zinc-blende ZnSe (space group F-43m), Cr on Zn's site, net spin 4 μB at charge 0 and 5 μB at charge -1 / HISS (remark: such values missed their lab check) / emission width at 0 K (hole capture at charge -1): 0.15 eV
the reaction HF* → F* + H* on Al/Ir-terminated IrAl(110) precovered with 11.7 F per nm², 1.02 nm² cell / harmonic transition-state theory on RPBE//rev-vdW-DF2 (remark: the layer has a lower arrangement that the search missed; the surface itself rearranges; counts from the reactant's rearranged layer; the top may be too high, as its layer is in a higher form than the reactant's; may include a further rebuilding of the surface; any barrier to entering the layer is left out) / log10 of the reaction probability per collision from the gas (300 °C, if the layer doesn't block it): -7.3
amorphous HfO2/amorphous InGaZn4O7 heterostructure, Hf atom (bonded to 6 O at 2.01 to 2.28 Å; 2.1 Å from the defect's centre; 3.8 Å into the amorphous HfO2 from the interface) at an O vacancy (charge 0; 3.1 Å into the amorphous HfO2 from the interface) in a stack / HSE06 ΔSCF (remark: atoms' shifts narrowly missed their lab check; one small model of the interface; includes a wider rearrangement of the stack; the frozen core made Hf's shifts 21% too large in test molecules) / core-level Hf 4f binding-energy shift (relative to the same atom without the defect): -0.85 eV
one adsorbed tungsten atom at a step with a triangular microfacet (B type) on the (0001) surface of zirconium / RPBE (remark: the adatom is metastable, as it's lower once it enters or rearranges the surface; the program warned about an electronic state; the slab's magnetism may be an artefact) / energy at the step's foot relative to the terrace: -1.359 eV
GaAs (gallium arsenide), Ru substitutional on Ga (Ru_Ga), global-minimum configuration found for each charge state / DD-r2SCAN / transition level above valence band (+1/0): 0.70 eV / pressure coefficient of the transition level's height above the valence band (+1/0): -3 meV/GPa / pressure coefficient of the transition level's depth below the conduction band (+1/0): 117 meV/GPa
AlGaSb2 (space group P-4m2), Co substitutional on Ga (Co_Ga), chemically ordered alloy / DD-RSH-CAM (remark: this charge state isn't settled) / distance from the Co atom to its nearest neighbour, Sb (charge -1): 2.65 Å / displacement of the Co atom from the lattice site (charge -1): 0.01 Å
O dangling bond (backed by three Hf) with F in place of the O near the interface of amorphous HfO2 on monolayer WS2, d_int = 1.5 Å (in a-HfO2, from interface #2) / HSE06+D3(BJ) (remark: one site in one model; not checked against measurements) / passivation reaction energy (negative if exothermic) exchanging atoms with F2 molecules and O2 molecules (Fermi level at mid-gap of monolayer WS2): -2.49 eV
dissociation of adsorbed CH3CH2I into adsorbed CH3CHI and H on Cl-precovered Rh(111) (6.0 Cl atoms per nm²), slab area 1.01 × 10⁻¹⁴ cm² per cell / rev-vdW-DF2 / C-H distance in the transition state (breaking bond): 1.49 Å / magnitude of the transition state's imaginary frequency (rigid slab): 849 cm-1 / net Bader charge on the adsorbate in the transition state: 0.24 e / zero-point correction to the forward barrier: -0.17 eV
a Ge dangling bond (backed by three Ge) near the interface of HfO2 on Ge(001), 0.6 Å into the Ge from interface 1, the upper (001) face of Ge against HfO2, total charge 0, reaction: among the atoms of Ge• + HF, a step that breaks O-Hf, O-Hf, O-Hf, O-Hf, Hf-O and O-H and forms O-Hf and O-H / r2SCAN (remark: one path at one site in one model; a more direct path may be much lower; only H's modes are counted, with one too many at the saddle; not checked against measurements) / zero-point correction to the forward barrier (with hydrogen): -0.036 eV / zero-point correction to the forward barrier (with deuterium): -0.025 eV / zero-point correction to the reverse barrier (with hydrogen): -0.008 eV / zero-point correction to the reverse barrier (with deuterium): -0.005 eV / zero-point correction to the reaction energy (with hydrogen): -0.028 eV / zero-point correction to the reaction energy (with deuterium): -0.020 eV
the gas-phase protolysis Si(CH3)(N(CH3)2)(OCH3)2 + CH3OH → Si(N(CH3)2)(OCH3)3 + CH4 / r2SCAN-D4//ωB97X-D3(BJ) / reaction enthalpy at 298 K: -118.6 kJ/mol
hydroxylated (010) face of beta-Ga2O3 bearing 5.8 terminal and 5.8 bridging OH groups per square nanometer, O atom (bonded to O and Ga of the surface; accepting an H bond from O) of reacted atomic O (turned into HO2 (with OH from the slab, on Ga)), surface concentration Γ = 0.73 nm⁻² / r2SCAN ΔSCF on r2SCAN+rVV10 geometries (remark: not checked against measurements; other products may be lower) / initial-state part of the O 1s shift (relative to O bonded to 2 H in gaseous H2O): 0.91 eV
(Mg, Zr) co-doped layered hexagonal AlN with 8.33% Mg and 8.33% Zr on the cation sites, layers held flat, Al40Mg4Zr4N48 SQS supercell, one configuration, coherent with wurtzite (0001) at -3% biaxial strain / r2SCAN+rVV10 (remark: the same calculation in HSE06 missed its lab check) / computed band gap (counting any defect levels): 2.24 eV
BN (boron nitride) (space group P63/mmc), layered hexagonal polymorph, sheared along [-12-10] on (10-10) planes, other stresses relaxed / r2SCAN+rVV10 (remark: not checked against measurements; approximate; only a few wavevectors were tested) / true stress at the first instability (an elastic one): 5.89 GPa / engineering shear strain at the first instability: 1.62 %
hydroxylated monoclinic ZrO2(-111) surface (4.5 bridging OH/nm²), O atom (bonded to H and P; donating an H bond to O; one of 2 alike) of intact adsorbed BuPO3H2, surface concentration Γ = 0.75 nm⁻² / r2SCAN on r2SCAN+rVV10 geometries (remark: at best metastable, as a reacted form is lower) / Bader charge of O (ground state): -1.49 e / Bader charge of O (with the core hole, counting its charge): -0.85 e / adsorbate's gain of Bader electrons with the core hole (which overstates the charge transfer): 0.16
near-interface H interstitial in the o-Hf0.5Zr0.5O2(100)/a-Al2O3 stack, 6.5 Å into orthorhombic Hf0.5Zr0.5O2 from interface 1, bonded to 1 O in charge state +1 and to 1 Hf + 1 Zr in charge state -1 / HSE06 (remark: one site in one model; the H stays a proton, with its electrons on the stack's own atoms; this method missed its lab check) / isotropic Zr-91 hyperfine coupling of the atom with the most spin (charge state 0): 63.5 MHz
bare monoclinic HfO2(001), C atom (in CH3; bonded to 3 H, and to 2 Hf of the surface) of reacted AlMe2(OiPr) (split into C4H10AlO (on Hf and O) and CH3 (on Hf)), coverage 0.95 per nm² / r2SCAN on r2SCAN+rVV10 geometries (remark: the surface is metastable, as it has a lower form; other products may be lower) / Bader charge of C (ground state): -0.64 e / Bader charge of C (with the core hole, counting its charge): -1.29 e / adsorbate's gain of Bader electrons with the core hole (which overstates the charge transfer): 0.27